Calculated properties

1. β-In0.25Al0.75GaO3/β-Al1.5In0.25Ga0.25O3 interface on a (010) β-AlGaO3 substrate: a dielectric-dependent hybrid with spin–orbit coupling electron barrier from the first layer into the second 0.495 eV, calculated first layer's gap 5.66 eV, calculated second layer's gap 6.40 eV
2. Ga0.6875Al0.3125As/In0.25Al0.6875Ga0.0625P interface on a (001) GaAs substrate: HSE06 with spin–orbit coupling electron barrier from the first layer into the second -0.314 eV, hole barrier from the first layer into the second 0.636 eV, calculated first layer's gap 1.72 eV, calculated second layer's gap 2.04 eV
3. In0.1875Al0.125Ga0.6875As/GaAs0.75Sb0.25 on GaAs(001): HSE06 with spin–orbit coupling electron barrier from the first layer into the second 0.0848 eV, hole barrier from the first layer into the second -0.373 eV, calculated first layer's gap 1.23 eV, calculated second layer's gap 0.941 eV
4. Sn0.125Ge0.875/Si interface on a (001) Si0.03Ge0.97 substrate: HSE06 with spin–orbit coupling electron barrier from the first layer into the second -0.686 eV, hole barrier from the first layer into the second 0.792 eV, calculated second layer's gap 0.486 eV